Computed values

With r²SCAN, we obtain for nickel germanide(10-10) surface in P6/mmm (14.3 Å slab) an average DOS within approximately ±0.2 eV of the Fermi level of 0.602 states/eV per atom. With PBEsol, we obtain for ordered W0.5Mo0.5(111) surface in Fd-3m (14.5 Å slab) an average DOS within approximately ±0.2 eV of the Fermi level of 0.515 states/eV per atom. Calculations on InGa2Te4 in I-42m with AM05 yield an average DOS within approximately ±0.2 eV of the Fermi level of 0.345 states/eV per atom. With HSEsol, we obtain for the (001) surface of ZrInSn in Cmcm (6.2 Å film) an average DOS within approximately ±0.2 eV of the Fermi level of 0.561 states/eV per atom. With vdW-DF2, we obtain for a (100) film of SrPd2InSn (about 9 Å thick (on the ordered crystal's own axes), with Pb for the outermost Sn) an average DOS within approximately ±0.2 eV of the Fermi level of 0.630 states/eV per atom. With LDA, we obtain for the (110) surface of FeCo4Ni8 in C2/m (9.5 Å film) an average DOS within approximately ±0.2 eV of the Fermi level of 1.298 states/eV per atom, a spin polarization near the Fermi level of -75.46 % and a maximum local spin moment of 2.674 Bohr magnetons. Calculations on SrNiCu2Ga4(10-10) surface in R-3m (3.6 Å slab) with HSE03 yield an average DOS within approximately ±0.2 eV of the Fermi level of 0.359 states/eV per atom. With LDA, we obtain for TiRh5Zn2(100) surface in I4/mmm (7.8 Å slab) an average DOS within approximately ±0.2 eV of the Fermi level of 0.849 states/eV per atom.